At the r²SCAN+rVV10 level, Ca5In2Sb6 (Pbam, orthorhombic) shows a rms displacement at 298 K (Ca, a) of 0.112 Å, a rms displacement at 298 K (Ca, b) of 0.113 Å, a rms displacement at 298 K (Ca, c) of 0.123 Å, a rms displacement at 298 K (In, a) of 0.118 Å, a rms displacement at 298 K (In, b) of 0.116 Å and a rms displacement at 298 K (In, c) of 0.109 Å.